PBEsol predicts that the band of the symmetric B-O stretch of OH bonded to B (mixed with the Si-O stretch of O bonded to B and Si; motion of the slab's own bonds; one mode per cell) at the reacting site before the step B-O-H* + Hf(NMe2)4 → B-O-Hf(NMe2)3* + HNMe2 (earlier: BCl3 binds at O-H and loses Cl as HCl, then H2O replaces the grafted group's Cl with OH, releasing HCl (twice)) on α-cristobalite SiO2(101) surface with 4.9 single silanol groups per nm² (1.6 nm² cell) (remark: not checked against measurements; less sure, as it couples to atoms that were held; rough, from few k-points) has an in-plane IR intensity per cell (x + y) of 62 km/mol.